At the rev-vdW-DF2 level, Zr2Si3C4Ge (R3m) shows a density of electronic states g(E) within roughly 0.2 eV on either side of the Fermi level of 0.192 states/eV per atom.